First-principles data

When Pt3S3TeSe2 (space group Cm, monoclinic) ((001) biaxial strain, ε = +1.6%) is calculated with DFT (LDA), the density of states within about 0.2 eV of the Fermi level is 0.162 states/eV per atom.

We ran SCAN+rVV10 on Sn (space group C2/m) and found that its density of states within about 0.2 eV of the Fermi level is 0.082 states/eV per atom.

We ran rev-vdW-DF2 on W2ZrS2Se4 (space group P3m1, trigonal) and found that its density of states within about 0.2 eV of the Fermi level is 0.186 states/eV per atom.

We ran DFT-PBEsol on MnCo2Al (space group Fm-3m, cubic) ((001) biaxial strain, ε = -0.75%) and found that its density of states within about 0.2 eV of the Fermi level is 0.519 states/eV per atom, its mean Fermi velocity is 1.531 10⁵ m/s, its spin polarisation near the Fermi level is 85.34 %, its largest spin moment on one atom is 2.593 μB, its magnetocrystalline anisotropy (positive for an easy axis) is 0.015 meV/atom and its magnetocrystalline anisotropy per volume (positive for an easy axis) is 0.220 MJ/m³.

We ran DFT-HSE06 on CrAg3 (space group Pm-3m) and found that its density of states within about 0.2 eV of the Fermi level is 0.231 states/eV per atom, its spin polarisation near the Fermi level is -32.38 % and its largest spin moment on one atom is 4.073 μB.

When Y6Te2S (space group C2/m) is calculated with DFT-PBEsol (remark: doubtful: the cell's symmetry or starting geometry may have kept it from a lower structure), the density of states within about 0.2 eV of the Fermi level is 1.139 states/eV per atom.

When Fe2PtCo3Ir2 (space group Pmmm) is calculated with DFT-PBEsol, the density of states within about 0.2 eV of the Fermi level is 1.316 states/eV per atom, the spin polarisation near the Fermi level is 16.24 %, the largest spin moment on one atom is 2.460 μB, the magnetocrystalline anisotropy (positive for an easy axis) is -0.948 meV/atom, the magnetocrystalline anisotropy per volume (positive for an easy axis) is -12.60 MJ/m³ and the orbital moment of the most magnetic element is 0.078 μB.

We ran N12-SX on Zr2MnZn (space group P4/mmm, tetragonal) (pressurized to 7.5 GPa) and found that its density of states within about 0.2 eV of the Fermi level is 0.531 states/eV per atom and its mean Fermi velocity is 5.113 10⁵ m/s.

We ran mTASK on Y4N3 (space group R-3m, rhombohedral) (pressurized to 4 GPa) and found that its density of states within about 0.2 eV of the Fermi level is 0.233 states/eV per atom.

We ran r2SCAN+rVV10 on CuSiS2Se (space group C2/m, monoclinic) and found that its density of states within about 0.2 eV of the Fermi level is 0.597 states/eV per atom.

We ran TASK on WPd3 (space group Pm-3n, cubic) and found that its density of states within about 0.2 eV of the Fermi level is 0.320 states/eV per atom.

When TiLiAu (space group I4mm) (on the lattice of TiPdAu) is calculated with DFT-r2SCAN, the density of states within about 0.2 eV of the Fermi level is 0.586 states/eV per atom, the mean Fermi velocity is 3.330 10⁵ m/s, the spin polarisation near the Fermi level is 37.34 % and the largest spin moment on one atom is 0.725 μB.